Simulation summary

We ran PBEsol on the band of the antisymmetric Si-H stretch of SiH3 bonded to Si (one mode per cell) at the reacting site after the step Si2H6(g) → Si2H5* + H* (at an adatom and the nearest rest atom (bare Si and bare Si)) on clean Si(111)-2×2 with adatoms (computational cell 1.5 nm² in area) (remark: not checked against measurements; the product may have lower forms; rough, from few k-points) and found that its infrared intensity per cell, sum of the two in-plane polarizations is 27 km/mol.
We ran PBEsol on the band of the rock of CH3 bonded to Si (mixed with the antisymmetric Si-C stretch of CH3 bonded to Si; the 3rd highest in wavenumber of 3 such; one mode per cell) at the reacting site after the step O-H* + SiMe3Cl → O-SiMe2Cl* + CH4 on a-SiO2 surface at a coverage of 4.1 OH/nm² (computational cell 1.5 nm² in area) (remark: not checked against measurements; one small patch, and a learned potential made the glass; the product may have lower forms; rough, from few k-points) and found that its infrared intensity per cell, sum of the two in-plane polarizations is 29 km/mol.